[DFT-PBE] MgInAlO4 (R3m), neutral Al vacancy, 28-atom cell: average outward displacement of the defect's nearest neighbors = 0.206 Å, displacement d_max of the most displaced host atom = 0.382 Å